Relaxed structures from a DFT study of the reaction AlH(CH3)2* → Al(CH3)2* + H* on Al/Ir-terminated IrAl(110) precovered with 7.8 Cl per nm²

They can include metastable forms and reference structures, such as a clean host or a free molecule. Learned potentials proposed many of the starting structures, and made any amorphous part.

A slab (Al32Cl8Ir32), relaxed in rev-vdW-DF2 with the first 32 atoms held:
72
Lattice="10.4141 0 0 -3.4714 9.8185 0 0 0 25" pbc="T T F"
Ir 0.868 1.227 6
Al 3.471 1.227 6
Ir 6.075 1.227 6
Al 8.678 1.227 6
Al 0 3.682 6
Ir 2.603 3.682 6
Al 5.207 3.682 6
Ir 7.81 3.682 6
Ir -0.868 6.136 6
Al 1.736 6.136 6
Ir 4.339 6.136 6
Al 6.943 6.136 6
Al -1.736 8.591 6
Ir 0.868 8.591 6
Al 3.471 8.591 6
Ir 6.075 8.591 6
Al 0 0 8.126
Ir 2.603 0 8.126
Al 5.207 0 8.126
Ir 7.81 0 8.126
Ir -0.868 2.455 8.126
Al 1.736 2.455 8.126
Ir 4.339 2.455 8.126
Al 6.943 2.455 8.126
Al -1.736 4.909 8.126
Ir 0.868 4.909 8.126
Al 3.471 4.909 8.126
Ir 6.075 4.909 8.126
Ir -2.603 7.364 8.126
Al 0 7.364 8.126
Ir 2.603 7.364 8.126
Al 5.207 7.364 8.126
Ir 0.86 1.231 10.221
Al 3.492 1.216 10.247
Ir 6.09 1.213 10.196
Al 0 3.684 10.21
Ir 2.632 3.665 10.229
Ir 7.811 3.693 10.2
Ir -0.862 6.139 10.229
Ir 4.337 6.129 10.226
Al 6.928 6.137 10.245
Al -1.739 8.596 10.221
Ir 0.865 8.582 10.229
Ir 6.067 8.598 10.215
Al 8.67 1.247 10.268
Al 5.236 3.664 10.259
Al 1.744 6.135 10.261
Al 3.475 8.588 10.259
Ir 4.513 2.339 12.243
Ir 0.87 4.846 12.222
Ir 7.694 7.461 12.189
Ir -0.779 9.722 12.215
Ir 7.725 0.086 12.258
Ir -0.795 2.49 12.253
Ir 6.197 4.829 12.253
Ir 2.751 7.283 12.268
Al 1.829 2.401 12.437
Al 3.503 4.876 12.507
Al -1.726 4.95 12.498
Al 0.04 7.304 12.542
Al 10.376 0.027 12.627
Al 1.74 9.746 12.621
Al 5.237 7.372 12.841
Al 7.015 2.468 13.057
Cl 3.333 3.206 14.287
Cl -1.571 6.763 14.32
Cl 1.524 0.452 14.376
Cl -0.161 3.764 14.374
Cl 1.809 8.146 14.445
Cl 5.475 5.718 14.484
Cl 5.148 9.174 14.476
Cl 7 2.479 15.219
